LDA run on GePt2S4Se2 (P3m1) finished: density of states within about 0.2 eV of the Fermi level = 0.172 states/eV per atom
LDA run on VGe2 (Fddd) finished: density of states within about 0.2 eV of the Fermi level = 0.745 states/eV per atom
rev-vdW-DF2 run on GaLiSTe (P3m1) finished: density of states within about 0.2 eV of the Fermi level = 0.323 states/eV per atom
PBEsol run on NbRh5 (Cmmm), -2.4% biaxial strain in the (010) plane finished: density of states within about 0.2 eV of the Fermi level = 0.831 states/eV per atom, energy relative to the unstrained cell = 25.24 meV/atom, mean in-plane stress, positive in tension = -12.08 GPa
PBEsol run on CuFr2Cl5 (P4/mmm), (001) biaxial strain, ε = +0.75% finished: density of states within about 0.2 eV of the Fermi level = 0.508 states/eV per atom, spin polarisation near the Fermi level = 46.88 %, energy relative to the unstrained cell = 0.050 meV/atom, mean in-plane stress, positive in tension = 0.102 GPa
r2SCAN+SOC run on AuPd2Pt (P4/mmm), (001) biaxial strain, ε = +3% finished: density of states within about 0.2 eV of the Fermi level = 1.197 states/eV per atom, mean Fermi velocity = 2.787 10⁵ m/s, mean in-plane stress, positive in tension = 3.422 GPa
OFR2 run on ZnSe (P6_3/mmc) finished: density of states within about 0.2 eV of the Fermi level = 0.132 states/eV per atom
TM run on Ga2S2Te (R-3m), -2% biaxial strain in the (0001) plane finished: density of states within about 0.2 eV of the Fermi level = 0.234 states/eV per atom